Simulation summary

barium calcium oxide (BaCa₃O₄) (P6₃/mmc) by EV93 → electron effective mass 0.86 electron masses
cesium potassium cobalt selenide (CsK₂Co₃Se₆) (C2/m) by PBEsol+U (remark: doubtful) → electron effective mass 0.36 electron masses
lutetium orthoniobate (Cmcm) by r2SCAN → electron effective mass 0.94 electron masses
potassium gold arsenide (K₂AuAs) (Cmcm) by r2SCAN → electron effective mass 0.32 electron masses
BiCa₂O₆Sb (C2/m) by HLE17 → electron effective mass 0.55 electron masses
cesium yttrium selenide (CsYSe₂) (R3m) by LDA → electron effective mass 0.53 electron masses
Na-Ca-Bi compound NaCaBi (F4̄3m) by r2SCAN → electron effective mass 0.15 electron masses
Au4S4I3Br (P1) by rVV10 (remark: doubtful: it relaxed to a cell whose proportions differ from the given one's by over 8%) → electron effective mass 0.53 electron masses